Calculated properties

With hybrid DFT (HSE06), we obtain for interstitial N near the interface of SiO2 on Si3N4 (1.3 Å into the amorphous Si3N4 from interface 1, bonded to 1 N + 1 Si at charge +1, bonded to 1 N + 2 Si at charge -1) (remark: one site in one model; this method missed its lab check) an isotropic N-14 hyperfine coupling of the atom with the most spin (charge state 0) of 27.5 MHz. Calculations on Si-N bond breaking by H2O, with assistance from NH3, in the water-solvated Si(CH3)2(NH2)-NHSiH3 cluster model of SiCN (3 extra explicit H2O, [etchant] = 1 M, associative pathway) with ωB97M-V/SMD//B3LYP-D4 (remark: this method missed its lab check; the change with temperature is unreliable; ωB97M-V's Si-N barriers are far below those from measured etch rates) yield a Gibbs energy barrier at 80 °C (largest rise from the reactants or any minimum reached first) of 98.8 kJ/mol and a log10 of the Eyring rate per bond in s⁻¹ (80 °C, 1 mol/L of etchant) of -1.8. With r²SCAN+rVV10 with HSE06 band edges, we obtain for Si_i in MgZnSe2 [P-4m2] (chemically ordered alloy, growth conditions giving the lowest formation energy, Δμ(Si) = 0 eV with respect to elemental Si) (remark: a lower state may be missing; the guest may have taken a host atom's site; an unsure finite-size correction; not checked against measurements) a formation energy with Fermi level at valence band top (charge +4) of -0.92 eV. With rev-vdW-DF2, we obtain for the reaction Ru(Me-amd)2(CO)2* → Ru(Me-amd)2(CO)* + CO* on Ru/Si-terminated CsCl-type RuSi(110) (Me-amd: N,N'-dimethylacetamidinate) (remark: this method missed its lab check; the barrier may be too low, as DFT didn't follow the whole path) an activation barrier from the adsorbed reactant of 0.02 eV and an energy of the transition state relative to the gas-phase reactant of -1.27 eV. Calculations on P(CH3)3/θ-CuAl2(101) (Al/Cu-terminated) (lateral cell area: 1.41 nm²) with rev-vdW-DF2 (remark: not checked against measurements) yield a mean adsorption energy per adsorbate (negative if bound) (0.7 per nm²) of -1.11 eV, a mean adsorption energy per adsorbate (negative if bound) (1.4 per nm²) of -1.09 eV, a mean adsorption energy per adsorbate (negative if bound) (2.1 per nm²) of -1.03 eV and a mean adsorption energy per adsorbate (negative if bound) (2.8 per nm²) of -0.93 eV. Calculations on TiSi2 grown by thermal ALD on Si-terminated C49 TiSi2(021) (lattice axes ordered a < c < b) with the pulse sequence Ti(C6H6)2 → SiH4 → H2 (doses: 10 Pa for 2 s then 100 Pa for 10 s then 100 Pa for 10 s, with 5 s purges) with a mean-field microkinetic model on optB88-vdW//rev-vdW-DF2 (worse than guessing on published processes) (remark: this model missed its lab check; growth from the precursor alone may be false; the model has no sink for the precursor's carbon, so any that stays limits growth; self-limited growth, with solid SiC favoured) yield a net Si growth per cycle (400 °C) of 0.31 atoms/nm² and a net Ti growth per cycle (400 °C) of 0.15 atoms/nm². Calculations on V_O + F near the interface of amorphous Al2O3 on beta-Ga2O3(-201) (in the amorphous Al2O3, 1.4 Å away from interface 1) with hybrid DFT (HSE06) (remark: one site in one model) yield a net spin moment (charge state +1) of 0.00 μB, a length of the F atom's shortest bond, to Al (charge state +1) of 1.861 Å and an intrinsic atomic orbital (IAO) charge of the F atom (charge state +1) of -0.46 e. With DFT (r2SCAN), we obtain for a Zn atom (bonded to 4 O; 3.35 Å from the defect) at interstitial H (charge +1; as a hydroxyl; nearest metals Ga at 2.5 Å, In at 2.6 Å, Zn at 2.7 Å, In at 2.8 Å and Ga at 2.8 Å) in amorphous 2:3:1 indium-gallium-zinc oxide (remark: such values missed their lab check; a learned potential made the glass; the sign means little, as η is near 1) a quadrupole coupling C_Q of ⁶⁷Zn of -11.4 MHz and a field-gradient asymmetry η of 0.97. With DFT (r2SCAN), we obtain for NaCl [Fm-3m] (under (111)[11-2] shear, all other stress components relaxed) (remark: on a k-mesh that may miss the band edges) a theoretical band gap (at 17.5% shear strain) of 5.55 eV, a theoretical band gap (at 21% shear strain) of 5.43 eV and a theoretical band gap (at 24.5% shear strain) of 5.31 eV. With r²SCAN-D4//ωB97X-D3(BJ), we obtain for gaseous Fe(CO)3(py)⁺ (quartet, cation of: tricarbonyl(pyridine)iron) (remark: a ground state's spin is unsure) an electronic energy of the doublet relative to the quartet of -0.31 eV. With RPBE//r²SCAN+rVV10, we obtain for the etch step (*Si)2(*SiH)Si(OH) + OH(g) → Si-O-Si, with the radical bridging the two atoms whose bond has parted (OH• breaking the Si-Si back bond) on (2×1) Si(100) with H on every dimer atom, one each (A = 1.18 nm² per surface cell) (remark: not checked against measurements; the product isn't quite the equation's) a reaction energy (from the separated reactants to the product, at the best site found) of -2.08 eV. Calculations on the P_Si-Si_Hf associate in hafnon (HfSiO4) (ground-state configuration in each charge state) with DFT (r2SCAN) (remark: the supercell may bias an open shell's anisotropy; not checked against measurements) yield a slope of the formation energy with tensile biaxial strain in the (001) plane (charge 0) of 44 meV/%, a slope of the formation energy with tensile strain under uniaxial stress along [100] (charge 0, minimum over orientations) of -27 meV/% and a slope of the formation energy with tensile strain under uniaxial stress along [100] (charge 0, maximum over orientations) of 69 meV/%. Calculations on the gas-phase dipolar dissociation e⁻ + Mo(CO)5(thf) → Mo(CO)5⁻ + THF⁺ + e⁻ (thf: tetrahydrofuran) with ωB97M-V//ωB97X-D3(BJ) (remark: not checked against measurements) yield a thermochemical threshold energy at 0 K of 8.52 eV. With DFT (r2SCAN), we obtain for a Zn atom (bonded to 4 O; 2.77 Å from the defect) at an O vacancy holding one H (charge -1; as H on metal; the missing O was bonded to 1 Ga and 3 Zn; nearest metals Zn at 1.7 Å, Ga at 1.9 Å, Zn at 1.9 Å, Zn at 2.0 Å and Zn at 3.5 Å) in a-GaZnO (Ga:Zn = 1:2) (remark: not checked against measurements; a learned potential made the glass; it may ionize in a larger cell; metals trap two of the electrons, and in HSE06 such forms are almost never as stable as charge +1; without the cell's charged background, about 0.2 eV higher per unit of positive charge; with the core hole its sign may differ) an initial-state Zn 1s binding-energy shift (relative to its element's mean in the defect-free film) of -0.53 eV and an initial-state Zn 1s binding-energy shift (relative to the same atom without the defect) of 0.01 eV. Calculations on an O vacancy with added H and F near the interface of Al2O3 on GaN(0001) (GaN(0001)/a-Al2O3, Ga face, interface 1, distance 0.8 Å into a-Al2O3) with TASK (remark: one site in one model; a metastable level in HSE06; the same calculation in HSE06 missed its lab check) yield a transition level above valence band of GaN (+2/+1) of 3.08 eV and a transition level above valence band of GaN (+1/0) of 0.60 eV. With DD-PBE0 on HSE06 geometries, we obtain for Cr_Al in alpha-Al2O3 (+1 charge state, S = 1, near-C1 symmetry) a net spin on all the Al atoms of 0.02 electrons, a net spin on all the Cr atoms of 1.96 electrons and a net spin on all the O atoms of 0.02 electrons.